Calculations on NaBaSc(BO3)2 (R-3) with r2SCAN shifted to the HSE06 gap yield an onset of direct absorption at 1 per μm of 6.46 eV, a calculated onset above band gap of 0.63 eV, an onset of direct absorption at 10 per μm of 6.71 eV, a direct absorption at 589 nm of 0.00 per μm and an efficiency of an ideal solar cell 0.5 μm thick by direct absorption of 0.0 %.
Calculations on Ni₁₂Zn₃Al (P4/mmm) with r2SCAN meta-GGA yield a magnetisation of 0.35 T and a spin polarisation at Fermi level of -60 %.
Calculations on K₂LaAtO₆ (Fm3̄m) with r2SCAN+SOC yield a r2SCAN gap with the coupling of 1.42 eV.
Calculations on Ba₂SnSe₃F₂ (Pnma) with r2SCAN+rVV10 yield an elastic constant (C11) of 84.6 GPa, an elastic constant (C12) of 33.1 GPa, an elastic constant (C13) of 19.5 GPa, an elastic constant (C22) of 72.1 GPa, an elastic constant (C23) of 31.6 GPa and an elastic constant (C33) of 68.0 GPa.
Calculations on Zr3TiIn2 (Cmmm) with r2SCAN meta-GGA yield an energy of formation of -0.3 eV/atom.
With r2SCAN meta-GGA, we obtain for Ti2NiCu3 (Fddd) an absorption of a small sphere in water (400 to 700 nm) of 13 μm²/μm³ and an absorption of a small sphere in water (700 to 1350 nm) of 4.8 μm²/μm³.
Calculations on Sc₅ZrIn₄ (Pmmm) with r2SCAN meta-GGA yield a magnetisation of 0.074 T and a spin polarisation at Fermi level of 23 %.
Calculations on Co(O2)F2 (P2/c) with r2SCAN+U+rVV10 yield an elastic constant (C11) of 22.5 GPa, an elastic constant (C12) of 8.7 GPa, an elastic constant (C13) of 9.1 GPa, an elastic constant (C22) of 81.1 GPa, an elastic constant (C23) of 28.4 GPa and an elastic constant (C33) of 82.8 GPa.